Simulation summary

clean molybdenum (110) surface, tricarbonyl(cycloheptatriene)molybdenum adsorbed on a full inhibitor layer of butanal (bound by butanal → C4H7O* + ½ H2; 5.9 per nm²), less one molecule per cell,, A = 1.54 nm² per cell / transition-state theory on rev-vdW-DF2//r2SCAN+rVV10 (remark: not checked against measurements; with estimated vibrations) / 150 °C rate constant for desorption as the intact molecule, as log10(k/s⁻¹) 12.8